Compound  Space group  Case  Theory  Remark  Result
SiC  P63mc  Li interstitial at the Si-core 90° basal Shockley partial dislocation, 4H polytype, Burgers vector 1/3⟨1-100⟩, line along ⟨11-20⟩, glide plane (0001), core structure: glide set, with the single-period reconstruction, one defect per 12.3 Å of line  dielectric-dependent r2SCAN hybrid on r2SCAN geometries  the same calculation in r2SCAN missed its lab check in Si; the clean core has a lower form, which was corrected for  Eb to the dislocation (q = +1, Eb > 0 attractive) 0.34 eV
GaAs  F-43m  interstitial Be at the Ga core of the 90° Shockley partial, Burgers vector 1/6⟨112⟩, line along ⟨110⟩, glide plane (111), core structure: glide set, with the double-period reconstruction, one defect per 16.0 Å of line  dielectric-dependent r2SCAN hybrid on r2SCAN geometries  the same calculation in r2SCAN missed its lab check in Si; includes the potential of a charged line, which depends on the cell  Eb to the dislocation (q = +2, Eb > 0 attractive) 1.47 eV